diamond cubic elemental silicon, Os interstitial, charge 0, spin 1, about Td symmetry, nucleus: Si with 4 Si at 2.35 to 2.36 Å, 4.51 Å from the atom with the most spin, mean of 12 alike / r2SCAN on HSE06 geometries (remark: the isotropic part lacks core polarization) / ²⁹Si a_iso: -12.4 MHz / anisotropic ²⁹Si hyperfine constant b (A∥ = a + 2b): -0.83 MHz
alpha-quartz SiO2 (P3221), Ag on Si's site, charge -2, spin 1/2, about C2 symmetry, nucleus: Si with 4 O at 1.55 to 1.66 Å, 3.34 Å from the atom with the most spin, mean of 2 alike / r2SCAN on HSE06 geometries (remark: the isotropic part lacks core polarization) / ²⁹Si a_iso: -3.23 MHz / anisotropic ²⁹Si hyperfine constant b (A∥ = a + 2b): -1.16 MHz
β-Si3N4 (P63/m), B on Si's site next to C on Si's site, charge +1, spin 1, about Cs symmetry, nucleus: Si with 4 N at 1.70 to 1.81 Å, 1.81 Å from the atom with the most spin / r2SCAN on HSE06 geometries (remark: the isotropic part lacks core polarization) / ²⁹Si a_iso: 22.9 MHz / anisotropic ²⁹Si hyperfine constant b (A∥ = a + 2b): 0.55 MHz
4H-carborundum (P6_3mc, No. 186), pair made of a C-site vacancy and a F substitutional on C, 4H polytype, charge 0, spin 1/2, on the quasi-cubic site of C and the quasi-cubic site of C, about C1 symmetry, nucleus: Si with 4 C at 1.85 to 1.90 Å, 2.9 Å from the atom with the most spin / r2SCAN on HSE06 geometries (remark: the isotropic part lacks core polarization) / ²⁹Si a_iso: -29.5 MHz / anisotropic ²⁹Si hyperfine constant b (A∥ = a + 2b): -2.11 MHz